Calculated properties

When AlSb (F-43m) with Be on 1.56% of the Al sites (2.7×10²⁰ cm⁻³) (periodic array of neutral dopants, at the undoped r2SCAN+rVV10 lattice, no spin-orbit coupling) is calculated with r²SCAN (remark: the same calculation in HSE06 missed its lab check), the calculated ΔE<sub>g</sub> (undoped host, same hole density, jellium background) is 0.009 eV, the optical mass m<sub>opt</sub> with the acceptors replaced by host atoms and jellium at the same hole count is 0.401 m_e and the unscreened intraband plasma energy ħω_p of the undoped host cell charged with an equal number of holes in jellium is 0.959 eV.
When a Nb atom occupying a Hf lattice site adjacent to a F atom occupying an O lattice site in monoclinic HfO<sub>2</sub> (charge 0, spin 1, on the O site with 3 Hf at a mean 2.08 Å, about C1 symmetry, nucleus: Nb with 6 O at 2.09 to 2.27 Å and 1 F at 2.22 Å, part of the defect and with the most spin) is calculated with HSE06 (remark: transition-metal guests' couplings missed their lab check; much of the isotropic part may be the PAW potential's error; the PAW potential put a test molecule's isotropic part far off; the orbital term is left out, and may be large), the smallest-magnitude principal value of the ⁹³Nb hyperfine tensor is -226 MHz, the intermediate-magnitude principal value of the ⁹³Nb hyperfine tensor is -278 MHz, the largest-magnitude principal value of the ⁹³Nb hyperfine tensor is -331 MHz and the core-polarisation contribution to A<sub>iso</sub>(⁹³Nb) is -44.8 MHz.
We ran LAK on r²SCAN geometries on a Zn atom (neighbours O at 1.96, 2.04, 2.04, 2.07 and 2.25 Å; nearest metal Ga at 3.03 Å; 3.2 Å from the defect) at an O vacancy (charge +2; the missing O was bonded to 1 In, 2 Ga and 1 Zn; nearest metals In at 2.4 Å, Ga at 2.5 Å, Zn at 2.7 Å, Ga at 2.8 Å and Zn at 3.2 Å) in a-InGaZnO (In:Ga:Zn = 1:4:1) (remark: such values missed their lab check; a learned potential made the glass; includes a lasting rearrangement of the glass) and found that its ⁶⁷Zn quadrupolar coupling constant C_Q is -11.2 MHz and its asymmetry parameter of the nuclear quadrupole interaction is 0.47.
We ran transition-state theory with Eckart tunneling on PW6B95-D3(BJ)//ωB97X-D3(BJ) on the gas-phase ligand exchange Pt(CH2CHCH2)2 + BH3 → PtH(CH2CHCH2) + BH2CH2CHCH2 (remark: not checked against measurements) and found that its log10 of the bimolecular rate constant in cm³/(molecule·s) at 100 °C (high-pressure limit) is -17.8, its log10 of the bimolecular rate constant in cm³/(molecule·s) at 200 °C (high-pressure limit) is -15.4, its log10 of the bimolecular rate constant in cm³/(molecule·s) at 300 °C (high-pressure limit) is -14.1 and its log10 of the bimolecular rate constant in cm³/(molecule·s) at 400 °C (high-pressure limit) is -13.6.
When the gas-phase abstraction pathway from TiI4 + GeH3 to TiI3 + GeH3I is calculated with ωB97X-D3(BJ), the partial atomic charge (Hirshfeld) on Ti in product 1 is 0.28 e, the r(Ge–I) for the bond formed in the second product is 2.49 Å, the Ge–I Mayer bond order in the second product (new bond) is 1.04 and the Hirshfeld charge of the germanium atom in the second product is 0.27 e.
When N on C's site next to Si on C's site in 4H-SiC (space group P63mc) (4H polytype, charge 0, spin 1/2, on the hexagonal site of C and the quasi-cubic site of C, about Cs symmetry, nucleus: C with 4 Si at 1.88 to 1.89 Å, 5.26 Å from the atom with the most spin) is calculated with HSE06 (remark: this charge is never the stable one), the smallest-magnitude principal value of the ¹³C hyperfine tensor is 18.2 MHz, the ¹³C hyperfine principal value A<sub>2</sub> (intermediate in magnitude) is 18.3 MHz, the largest-magnitude principal value of the ¹³C hyperfine tensor is 18.8 MHz and the core-polarization contribution to the ¹³C isotropic hyperfine coupling constant is 0.60 MHz.
We ran ωB97X-D3(BJ) on the transition state of the gas-phase ligand exchange TiBr4 + Ga(CH3)3 → Ti(CH3)Br3 + Ga(CH3)2Br (singlet path, step 2 of 2) and found that its magnitude of ν<sub>imag</sub> is 29 cm-1 and its Σq_Hirshfeld (atoms of reactant 1) is -0.19 e.
We ran r²SCAN on interstitial C near the interface of SiO2 on the polar faces of 4H-SiC (model 3) (4.9 Å into the amorphous SiO2 from interface 1, the Si face, (0001), of 4H-SiC against SiO2, bonded to 1 O + 1 Si at charge +2, bonded to 1 O + 2 Si at charge -1) (remark: one site in one model; includes a wider rearrangement of the stack; the same calculation in HSE06 missed its lab check) and found that its effective correlation energy U_eff at charge state 0 is 2.31 eV.
When gaseous SiEt(NMe2) (name: (dimethylamido)(ethyl)silicon) is calculated with binary-encounter-Bethe (BEB) theory on Hartree-Fock orbitals with an ωB97M-V threshold (remark: this method missed its lab check), the peak value of the total electron ionisation cross-section Q<sub>ion</sub> is 16.8 Å².
When an As vacancy near the interface of Al2O3 on In0.5Ga0.5As(110) (5.0 Å into the In0.5Ga0.5As from interface 1, the upper (110) face of In0.5Ga0.5As against Al2O3, at a site bonded to 2 Ga + 2 In) is calculated with HISS (remark: one site in one model; one charge is only metastable; includes a wider rearrangement of the stack; not converged with the cell's size; the same calculation in HSE06 missed its lab check), the -1/-2 CTL relative to the In<sub>0.5</sub>Ga<sub>0.5</sub>As VBM is 1.21 eV, the -1/-3 CTL relative to the In<sub>0.5</sub>Ga<sub>0.5</sub>As VBM is 1.10 eV and the -2/-3 CTL relative to the In<sub>0.5</sub>Ga<sub>0.5</sub>As VBM is 0.99 eV.
We ran r²SCAN on r²SCAN+rVV10 geometries on a C atom (bonded to 3 H and C; one of 4 alike) of intact adsorbed SiH2(NEt2)2 on adsorbate-free Ru(0001) (coverage = 0.63/nm2) (remark: at best metastable, as a reacted form is lower) and found that its ground-state Bader charge of C is -0.04 e, its Bader charge on C in the core-hole state, including the charge of the hole is -1.14 e, its adsorbate's uptake of Bader electrons in response to core ionisation (overstates the charge transfer) is 0.38 and its max–min spread in initial-state C 1s chemical shifts among like atoms is 0.18 eV.
We ran PBEsol on arsenic at the sigma-3 (110) CSL twist boundary of body-centred cubic Mo (0.84 nm² per solute atom) (remark: the same calculation in r2SCAN missed its lab check) and found that its segregation energy at the preferred site with respect to the substitutional position in bulk Mo (negative = exothermic) is -0.29 eV.
We ran DD-PBE0 on HSE06 geometries on N on Ge's site next to a vacancy of Ge in diamond-cubic Ge (space group Fd-3m) (at the measured lattice, charge -2, spin 1/2, about Cs symmetry, nucleus: N with 3 Ge at 1.94 to 1.95 Å, part of the defect, 4.18 Å from the atom with the most spin) (remark: probably depends on the cell's size; sensitive to the k-mesh) and found that its isotropic ¹⁴N hfcc is 0.14 MHz, its ¹⁴N dipolar HFCC A<sub>dip</sub> (A∥ = A<sub>iso</sub> + 2A_dip) is 0.22 MHz, its C<sub>Q</sub>(¹⁴N) is -4.48 MHz and its integrated spin magnetization in the atom's Voronoi volume is 0.005 electrons.
When an O atom (bonded to 4 Zn; 2.86 Å from the defect) at interstitial H (charge -1; as a hydroxyl; nearest metals Zn at 2.4 Å, Zn at 2.4 Å, Ga at 2.5 Å, Zn at 2.9 Å and Zn at 3.1 Å) in amorphous Ga-Zn oxide (Ga:Zn = 1:2) is calculated with HSE06 on r²SCAN geometries (remark: such values missed their lab check; a learned potential made the glass; metals trap two of the electrons, and in HSE06 such forms are almost never as stable as charge +1; includes a lasting rearrangement of the glass), the electric quadrupole coupling constant C_Q of the O-17 nucleus is -1.39 MHz.
We ran r²SCAN on the Ti–Ti solute pair (both atoms on Co lattice sites) in cubic Co (space group Fm-3m, #225) (supercell of 108 sites, pair 3.44 Å apart on sites 3.51 Å apart with 4 host neighbours in common, moments aligned parallel) (remark: this method missed its lab check on indium's pairs in Cu and Ag; r2SCAN overstates cobalt's moment) and found that its binding energy E<sub>b</sub> (positive values indicate an attractive interaction) is 0.101 eV.
When rhombohedral Ge1 Te1 (space group R3m, #160) (polar rhombohedral structure, shear on the (10-11) plane along [-12-10], other stress components relaxed) is calculated with r²SCAN, the relative volume change at 1.4% shear strain is 0.0 %, the relative volume change at 2.4% shear strain is 0.0 %, the relative volume change at 3% shear strain is 0.0 %, the relative volume change at 3.5% shear strain is 0.0 %, the relative volume change at 4.4% shear strain is 0.3 % and the relative volume change at 5.2% shear strain is 0.4 %.
When gaseous MoCl5(OSiMe3) (name: pentachloro(trimethylsiloxo)molybdenum) is calculated with ωB97X-D3(BJ), the ZPE is 3.354 eV.
We ran r²SCAN+rVV10 on one CO2 molecule in amorphous GeS2 (at one cell's lowest site, centred 3.14 Å from the nearest atom of the undisturbed glass, closest contact O to S 3.13 Å) (remark: not checked against measurements; a learned potential made the glass) and found that its dissolution energy (referenced to the free gas, negative if favorable) is -0.45 eV and its ZPE correction to the solution energy is 0.02 eV.
We ran optB88-vdW//rev-vdW-DF2 on the reaction Al(C2H5)2(Cp)* → Al(C2H5)2* + (Cp)* on Al-terminated NiAl(100) (remark: the same calculation in rev-vdW-DF2 missed its lab check; an adsorbate's ring lies on the surface, and has nearly left its metal; no saddle was found on the path) and found that its peak energy of the proposed reaction pathway with respect to the adsorbed reactant is 0.22 eV.
When Mn migration by the interstitial mechanism in cubic Sc2O3 (space group Ia-3) (path: the lowest for long-range travel, charge +3) is calculated with r²SCAN (remark: a rival form or path lies close; the supercell may bias an open shell's anisotropy; not checked against measurements), the ΔP<sub>min</sub>, lowest principal value of the transition-state elastic dipole tensor less the orientational average of the ground-state one (P > 0 for expansion) is -3.5 eV, the intermediate principal value of the saddle-point elastic dipole tensor relative to the orientation-averaged ground state (positive = expansive) is 4.2 eV and the largest eigenvalue of ΔP<sub>ij</sub> = P<sub>ij</sub>(saddle) − ⟨P<sub>ij</sub>(ground state)⟩ averaged over orientations (positive for lattice expansion) is 17.3 eV.
We ran r²SCAN on CdTe (F-43m) with Sb on 3.12% of the Te sites (4.5×10²⁰ cm⁻³) (periodic array of neutral dopants, at the undoped r2SCAN+rVV10 lattice, no spin-orbit coupling) (remark: not checked against measurements) and found that its number of mobile holes per impurity atom is 1.
When an O atom (bonded to 3 In and 1 Ga; 2.38 Å from the defect) at interstitial H (charge -1; as H on metal; nearest metals In at 1.9 Å, In at 2.0 Å, In at 2.3 Å, Ga at 3.2 Å and In at 3.3 Å) in a-InGaO (In:Ga = 2:1) is calculated with r²SCAN (remark: not checked against measurements; a learned potential made the glass; usually not the lowest form at this charge; without the cell's charged background, about 0.2 eV higher per unit of positive charge; with the core hole its sign may differ), the O 1s XPS binding energy shift (initial-state approximation) referenced to the mean of all O sites in the defect-free film is 0.14 eV and the O 1s binding energy shift without final-state effects, relative to the same atom in the absence of the defect is -0.67 eV.
When As on Al's site in GaAlSb2 (space group P-4m2) (an ordered alloy) is calculated with DD-RSH-CAM, the 0–0 transition energy for hole capture starting from charge state 0 is 0.60 eV, the structural relaxation energy after a defect of charge 0 captures a hole is 0.09 eV, the peak emission energy E<sub>em</sub> for hole capture at charge 0 (if radiative) is 0.52 eV and the PL band width W(300 K) for hole capture by the 0 state is 0.16 eV.
We ran HSE06-D3(BJ)//r²SCAN+rVV10 on the etch step *Ga + *NH2 + HF(g) + H2O(g) → *Ga-F + H2O(g) + NH3(g) (HF turning NH2 into NH3, with H2O as the proton's relay) on slab of GaN(10-10) with one NH<sub>2</sub> adsorbed at each top-layer Ga site and one H at each top-layer N site (0.99 nm² surface cell) (remark: not checked against measurements) and found that its E<sub>TS</sub> − E<sub>intermediate</sub> is 0.41 eV, its energy of the transition state with respect to the infinitely separated reactants is -1.18 eV and its reverse barrier from an intermediate is 0.25 eV.